{"compound": "CsYS4", "space_group": "P4/nbm", "method": "r2SCAN+rVV10", "EFG V_zz (S) [×10²¹ V/m²]": 25.7, "η_Q(S)": 0.05, "magnitude of the S quadrupole coupling constant [MHz]": 43.2, "highest-frequency S NQR line [MHz]": 21.6}
{"compound": "ZrTi3Zn", "space_group": "Cmcm", "method": "r²SCAN", "net spin moment [Bohr magnetons per atom]": 0.2}
{"compound": "Ir2SnY2", "space_group": "C2/c, no. 15", "method": "r²SCAN", "calculated SOC-corrected band gap [eV]": 0.00}
{"compound": "Al6Mn", "space_group": "Cmcm, no. 63", "method": "r²SCAN", "shear modulus of elasticity [GPa]": 69.1, "modulus of elasticity [GPa]": 165, "Poisson's ratio σ": 0.20, "mass density [g/cm^3]": 3.39, "bulk modulus [GPa]": 90.9, "universal anisotropy index A^U": 0.25, "experiment": "density 3.27 g/cm³ (single crystal, contains slight Zn, Zn0.03Mn0.96Al6)"}
{"compound": "F6GaLiSn", "space_group": "P312, no. 149", "method": "r2SCAN shifted to the HSE06 gap", "direct absorption onset at α = 1 μm⁻¹ [eV]": 5.42, "calculated offset of the absorption onset above the band gap [eV]": 0.21, "direct absorption onset at α = 10 μm⁻¹ [eV]": 5.52, "direct absorption coefficient at 589 nm [per μm]": 0.00, "theoretical maximum power conversion efficiency of a 0.5 μm thick solar cell from direct absorption [%]": 0.0}
{"compound": "Sc2NiOs3", "space_group": "R-3m", "method": "r²SCAN", "average Bader volume of Sc [Å³]": 10.4, "average Bader volume of Ni [Å³]": 13.3, "average Bader volume of Os [Å³]": 20.2}
{"compound": "Ca2RhPd3Ga4", "space_group": "P-4m2", "method": "r²SCAN", "bulk modulus K [GPa]": 101}
{"compound": "CGd2N2O2", "space_group": "P-3m1, no. 164", "method": "r²SCAN", "net spin moment [Bohr magnetons per atom]": 0.0}
{"compound": "FeNbO6Ti", "space_group": "P4_2nm, no. 102", "method": "r2SCAN+U", "largest on-site spin moment (sphere-integrated) [μ_B]": 4.01, "energy difference E_non-AM − E_AM between the most stable non-altermagnetic and altermagnetic orders [meV per magnetic atom]": -9.3}
{"compound": "CsHI", "space_group": "Immm, no. 71", "method": "r2SCAN+rVV10", "calculated min. direct gap (incl. SOC) [eV]": 4.28}
{"compound": "Ru2SnTa", "space_group": "I4/mmm, no. 139", "method": "r²SCAN", "imaginary part of the interband dielectric function at 0.5 eV": 14, "imaginary part of the interband dielectric function at 0.75 eV": 15, "imaginary part of the interband dielectric function at 1 eV": 12, "imaginary part of the interband dielectric function at 1.25 eV": 9.3, "imaginary part of the interband dielectric function at 1.5 eV": 6.1, "imaginary part of the interband dielectric function at 2 eV": 11}
{"compound": "AsO2Sc2", "space_group": "I4/mmm, no. 139", "method": "r²SCAN", "EFG V_zz (As) [×10²¹ V/m²]": -28.1, "η_Q(As)": 0.00, "magnitude of the As quadrupole coupling constant [MHz]": 212, "highest-frequency As NQR line [MHz]": 106, "EFG V_zz (Sc) [×10²¹ V/m²]": 2.77, "η_Q(Sc)": 0.00}